Computed values

We ran PET-MAD-S 1.6 (machine-learned potential) on Fr2Zn2Te3 (C2/m) and found that its arithmetic mean of the Voigt and Reuss shear moduli is 10.41 GPa, its polycrystalline Young's modulus (Hill) is 26.25 GPa, its ν$_{VRH}$ is 0.261, its v$_L$ (polycrystal) is 2.370 km s⁻¹, its isotropic aggregate V$_S$ is 1.348 km s⁻¹ and its θ$_D$ from the mean sound velocity is 130.7 K.
We ran Stillinger-Weber (force field) on Cd3ZnS3Se (Cm) and found that its arithmetic mean of the Voigt and Reuss shear moduli is 38.63 GPa, its polycrystalline Young's modulus (Hill) is 96.71 GPa, its ν$_{VRH}$ is 0.252, its v$_L$ (polycrystal) is 4.851 km s⁻¹, its isotropic aggregate V$_S$ is 2.794 km s⁻¹ and its θ$_D$ from the mean sound velocity is 319.2 K.
When PtCoNi$_2$Ge$_4$ (Pm) is calculated with PET-OMat-S (machine-learned potential), the arithmetic mean of the Voigt and Reuss shear moduli is 51.05 GPa, the polycrystalline Young's modulus (Hill) is 136.3 GPa, the ω$_{max}$(Γ) of the simulation cell is 283.5 cm^-1, the ΔH$_{mix}$ relative to PtNi$_3$Ge$_4$ (Pm) and PtCo$_3$Ge$_4$ (Pm) is -7.697 meV per atom, the ν$_{VRH}$ is 0.335 and the v$_L$ (polycrystal) is 4.636 km s⁻¹.
We ran PET-OMat-S+D3(BJ) (machine-learned potential) on HfSe$_2$I$_2$ (P-1) and found that its arithmetic mean of the Voigt and Reuss shear moduli is 12.55 GPa, its polycrystalline Young's modulus (Hill) is 31.24 GPa, its ω$_{max}$(Γ) of the simulation cell is 302.9 cm^-1 and its ν$_{VRH}$ is 0.245.
We ran SevenNet-0 (machine-learned potential) on Sc$_2$Zr$_2$SeS$_5$ (Pm) and found that its arithmetic mean of the Voigt and Reuss shear moduli is 25.40 GPa, its polycrystalline Young's modulus (Hill) is 60.95 GPa, its ω$_{max}$(Γ) of the simulation cell is 331.1 cm^-1, its ΔH$_{mix}$ relative to ScZrSe$_3$ (P-6c2) and ScZrS$_3$ (P-6c2) is 1.609 meV per atom, its ν$_{VRH}$ is 0.200 and its v$_L$ (polycrystal) is 4.253 km s⁻¹.
We ran PET-MAD-S 1.6 (machine-learned potential) on GaB$_2$P$_2$Sb (P3m1) and found that its arithmetic mean of the Voigt and Reuss shear moduli is 80.13 GPa, its polycrystalline Young's modulus (Hill) is 192.7 GPa, its second-order elastic constant C$_{11}$ is 217.3 GPa, its second-order elastic constant C$_{12}$ is 55.66 GPa, its second-order elastic constant C$_{13}$ is 40.72 GPa and its second-order elastic constant C$_{33}$ is 264.0 GPa.
We ran GGA-PBEsol on BaSrZrMnO$_6$ (F-43m) (remark: not the ground state) and found that its arithmetic mean of the Voigt and Reuss shear moduli is 105.5 GPa, its polycrystalline Young's modulus (Hill) is 264.0 GPa, its ω$_{max}$(Γ) of the simulation cell is 785.0 cm^-1, its maximum site-projected spin moment is 2.469 μB, its ΔH$_{mix}$ relative to Sr$_2$ZrMnO$_6$ (Fm-3m) and Ba$_2$ZrMnO$_6$ (Fm-3m) is 4.966 meV per atom and its ν$_{VRH}$ is 0.251.
We ran SevenNet-0 (machine-learned potential) on CrMoAg6S8 (Amm2) and found that its arithmetic mean of the Voigt and Reuss shear moduli is 10.76 GPa, its polycrystalline Young's modulus (Hill) is 30.20 GPa, its ω$_{max}$(Γ) of the simulation cell is 414.6 cm^-1, its ΔH$_{mix}$ relative to CrAg$_3$S$_4$ (I-42m) and MoAg$_3$S$_4$ (I-42m) is -4.667 meV per atom, its ν$_{VRH}$ is 0.404 and its v$_L$ (polycrystal) is 3.753 km s⁻¹.
We ran PET-OMat-S (machine-learned potential) on MgVO$_3$ (Cmcm) and found that its arithmetic mean of the Voigt and Reuss shear moduli is 33.18 GPa, its polycrystalline Young's modulus (Hill) is 90.30 GPa and its ν$_{VRH}$ is 0.361.
When Cs2CuAs (Cmcm) is calculated with PET-MAD-S 1.6 (machine-learned potential), the arithmetic mean of the Voigt and Reuss shear moduli is 6.88 GPa, the polycrystalline Young's modulus (Hill) is 18.15 GPa, the ω$_{max}$(Γ) of the simulation cell is 251.2 cm^-1, the ν$_{VRH}$ is 0.320, the v$_L$ (polycrystal) is 2.329 km s⁻¹ and the isotropic aggregate V$_S$ is 1.199 km s⁻¹.
When BaMgCuAs$_2$ (I-4m2) is calculated with MACE-MPA-0 (machine-learned potential), the arithmetic mean of the Voigt and Reuss shear moduli is 16.47 GPa, the polycrystalline Young's modulus (Hill) is 43.44 GPa, the second-order elastic constant C$_{11}$ is 89.66 GPa, the second-order elastic constant C$_{12}$ is 21.36 GPa, the second-order elastic constant C$_{13}$ is 33.49 GPa and the second-order elastic constant C$_{33}$ is 36.80 GPa.
When NbW$_2$Mo$_3$ (Cmmm) is calculated with PET-MAD-S 1.6 (machine-learned potential), the arithmetic mean of the Voigt and Reuss shear moduli is 95.11 GPa, the polycrystalline Young's modulus (Hill) is 244.3 GPa, the ν$_{VRH}$ is 0.285, the v$_L$ (polycrystal) is 4.963 km s⁻¹, the isotropic aggregate V$_S$ is 2.723 km s⁻¹ and the θ$_D$ from the mean sound velocity is 357.6 K.